Simulation summary

| Compound | Space group | Case | Functional | Result |
|---|---|---|---|---|
| rhombohedral SrFeBi₂O₆ | R3 | uniaxial strain ∥ [0001]: +3%, transverse dimensions constant | B1WC | net magnetic moment μ 0.40 Bohr magnetons per atom |
| Fe2PtAgNi4 | P4/mmm | - | DFT-LDA | calculated E_gap 0.00 eV |